Computed values

Compound, Symmetry, Functional, Net magnetic moment [μB per atom]
Sr2Y2CP2, #9, r2SCAN meta-GGA, 0.00